Q: What does r2SCAN give for ZnFe2GeN4 (Pc)?
A: The volume per atom is 11.2 Å3/atom.